DFT results

crystal	space group	system	theory	remark	result	expt.
orthorhombic SrZrO3(001) on CuInSe2(110)	-	-	r2SCAN+rVV10 with HSE06 band edges	-	valence-band offset (SrZrO3 minus CuInSe2) -2.55 eV; conduction-band offset (SrZrO3 minus CuInSe2) 2.01 eV	-
Fddd TiSi2(111) on P42/mnm MgSb2O6(100)	-	-	r2SCAN+rVV10	-	shortest interatomic distance across the interface 1.63 angstrom; interface dipole barrier -1.46 eV	-
P-3m1 CaMg2N2(0001) on R-3m CdCN2(01-12), fit 2	-	-	r2SCAN+rVV10 with HSE06 band edges	-	valence-band offset (CaMg2N2 minus CdCN2) 0.922 eV; conduction-band offset (CaMg2N2 minus CdCN2) 0.631 eV	-
MoO3(100)/GaGeTe(0001) interface	-	-	r2SCAN+rVV10	-	interface separation energy 0.234 J m-2; shortest interatomic distance across the interface 3.29 angstrom; interface dipole barrier 1.33 eV	-
P-3m1 MgCl2(0001) on P-4m2 AlInP2(100) [zincblende (110)]	-	-	r2SCAN+rVV10 with HSE06 band edges	-	valence-band offset (MgCl2 minus AlInP2) -3.29 eV; conduction-band offset (MgCl2 minus AlInP2) 1.53 eV	-
rhombohedral Al2O3(01-12)/YFeO3(110) interface	-	-	r2SCAN+rVV10	-	interface separation energy 2.20 J m-2; shortest interatomic distance across the interface 1.80 angstrom; interface dipole barrier 1.65 eV	-
TiS2 contact to single-layer ZrNCl	-	-	r2SCAN+rVV10 with HSE06 band edges	this method failed a lab check: a barrier's change between two contacts, against spectra	n-type Schottky barrier 1.42 eV; p-type Schottky barrier 1.46 eV	-
NaScO2(0001) on RbDyO2(0001)	-	-	r2SCAN+rVV10 with HSE06 band edges	4f levels left out	valence-band offset (NaScO2 minus RbDyO2) 0.556 eV; conduction-band offset (NaScO2 minus RbDyO2) 1.31 eV	-
Ta2Se3(10-1)/AlGaN2(010) [wurtzite (10-10)] interface	-	-	r2SCAN+rVV10 with HSE06 band edges	this method failed a lab check: a barrier's change between two metals on one substrate	n-type Schottky barrier 2.35 eV; p-type Schottky barrier 2.04 eV	-
BaF2(111) on CaGeN2(110)	-	-	r2SCAN+rVV10 with HSE06 band edges	-	valence-band offset (BaF2 minus CaGeN2) -4.45 eV; conduction-band offset (BaF2 minus CaGeN2) 0.376 eV	-
scandium zirconium nitride (Sc5Zr4N10)	C2/m	-	r2SCAN	-	mass density 5.25 g/cm^3; signed distance to the hull of all other phases (positive above) 45 meV/atom; cohesive energy per atom 6.77 eV/atom; electronic DOS g(EF) 0.12 per eV per atom	-
ordered Hg0.875Cd0.125Ga2O4	P-43m	-	derived from HSE06 and from an estimate of the branch point (r2SCAN+rVV10)	-	shifted charge neutrality level (CNL) relative to the CBM 0.78 eV	-
MgCl2(0001) on 6H SiC(10-10), coincidence cell 3	-	-	r2SCAN+rVV10 with HSE06 band edges	-	valence-band offset (MgCl2 minus SiC) -2.67 eV; conduction-band offset (MgCl2 minus SiC) 1.42 eV	-
MgPdF6(0001)/rhombohedral Al2O3(0001) interface, coincidence cell 2	-	-	r2SCAN+rVV10	-	interface separation energy 1.78 J m-2; shortest interatomic distance across the interface 1.95 angstrom; interface dipole barrier 1.95 eV	-
titanium molybdenum boride (Ti2MoB2)	P4/mbm	-	r2SCAN	-	magnetic moment per atom 0.00 Bohr magnetons per atom	-
SrF2(110)/AlInP2(100) [zincblende (110)] interface, coincidence cell 3	-	-	r2SCAN+rVV10	-	interface separation energy 0.623 J m-2; shortest interatomic distance across the interface 1.72 angstrom; interface dipole barrier -1.59 eV	-
YNi2(110)/BaZrO3(110) interface	-	-	r2SCAN+rVV10 with HSE06 band edges	this method failed a lab check: a barrier's change between two metals on one substrate	n-type Schottky barrier 0.688 eV; p-type Schottky barrier 3.99 eV	-
rutile SnO2	-	-	G0W0 with spin-orbit coupling	-	computed band-gap energy 3.31 eV	band gap = 3.6 eV (bulk)
Mg(BF4)2	P4/nnc	-	r2SCAN	-	volume 11.4 Å^3/atom	-
Cr5B3(101)/ZnSiAs2(100) interface, coincidence cell 2	-	-	r2SCAN+rVV10 with HSE06 band edges	this method failed a lab check: a barrier's change between two metals on one substrate	n-type Schottky barrier 1.21 eV; p-type Schottky barrier 0.484 eV	-
Cr(110) on a ZrSiO4(101) substrate	-	-	r2SCAN+rVV10	-	vertical distance across the interface 1.95 angstrom	-
P63mc BeO(0001)A on Cmc21 Si2N2O(110), fit 2	-	-	r2SCAN+rVV10	-	interface separation energy 2.47 J m-2; shortest interatomic distance across the interface 1.65 angstrom; interface dipole barrier -3.41 eV	-
InxGa1−xAs (x = 0.8125)–In0.5625Al0.4375As0.75Sb0.25 heterointerface, coherently strained to (001)-oriented In0.875Al0.125As	-	-	HSE06+SOC	-	conduction-band offset (In0.5625Al0.4375As0.75Sb0.25 minus In0.8125Ga0.1875As) 0.582 eV; valence-band offset (In0.8125Ga0.1875As minus In0.5625Al0.4375As0.75Sb0.25) 0.00374 eV; computed bandgap of In0.8125Ga0.1875As 0.351 eV; computed bandgap of In0.5625Al0.4375As0.75Sb0.25 0.936 eV	-
SiO2(001) [P41212]/AlF3(01-12) interface	-	-	r2SCAN+rVV10	-	shortest interatomic distance across the interface 1.67 angstrom; interface dipole barrier -0.721 eV	-
monolayer MoxW1−xSe2 (x = 0.75) stacked on monolayer MoSeS	-	-	r2SCAN+rVV10	-	binding energy per unit area 17.4 meV/Å²; d_interlayer 3.46 angstrom; interfacial dipole step ΔV -0.0585 eV	-
Fm-3m Ag(100) on Fm-3m NaCl(100)	-	-	r2SCAN+rVV10	-	shortest interatomic distance across the interface 2.88 angstrom; interface dipole barrier 0.990 eV	-
P4/nmm ZrSiS(001) on P-3m1 MgBr2(0001)	-	-	r2SCAN+rVV10 with HSE06 band edges	this method failed a lab check: a barrier's change between two metals on one substrate	n-type Schottky barrier 2.35 eV; p-type Schottky barrier 3.11 eV	-
HgF2(111)/Si(111) interface	-	-	r2SCAN+rVV10	-	interface separation energy 2.83 J m-2; shortest interatomic distance across the interface 1.63 angstrom; interface dipole barrier 2.05 eV	-
Ti-Re-Co-Be compound Ti4Re2Co3Be	P4/mmm	-	r2SCAN	-	volume 13.3 Å^3/atom	-
TaVCr	Cmcm	-	PBEsol	-	K0 236 GPa	-
Pm-3n V3Sn(100) on R-3c InF3(10-14)	-	-	r2SCAN+rVV10	-	shortest interatomic distance across the interface 1.89 angstrom; interface dipole barrier -2.71 eV	-
Sc2BO	P-3m1	partner: Mg(0001)	r2SCAN	-	adhesion work on the Mg(0001) surface (r2SCAN meta-GGA) 1.97 J m-2; Wad/W_coh with Mg(0001) (r2SCAN) 1.62	-